First-principles data

Within r²SCAN, Zr2Cr2Mn15 (space group Cm) is found to have a nearest neighbours (Mn–Mn) of 2.45 Å, a nearest neighbours (Cr–Mn) of 2.55 Å, a nearest neighbours (Cr–Cr) of 2.58 Å and a nearest neighbours (Zr–Mn) of 3.00 Å. Within r2SCAN+rVV10, ZnIn2Te4 (zinc indium telluride) (space group I-4) is found to have a bulk over shear modulus of 1.79, a longitudinal sound speed of 3.11 km/s, a transverse sound speed of 1.76 km/s, a mean sound speed of 1.95 km/s, a Debye temperature of 181 K and a minimum lattice thermal conductivity of 0.36 W/(m K). Within r²SCAN, Sr2CuN (space group Cmcm) is found to have a reflectance (450 nm) of 37 %, a reflectance (550 nm) of 42 %, a reflectance (633 nm) of 45 % and a reflectance (650 nm) of 46 %. CdZnSe2 (space group P-4m2) was studied in r2SCAN+rVV10, where its bulk over shear modulus equals 2.97, its longitudinal sound speed equals 3.98 km/s, its transverse sound speed equals 1.92 km/s, its mean sound speed equals 2.16 km/s, its Debye temperature equals 219 K and its minimum lattice thermal conductivity equals 0.51 W/(m K).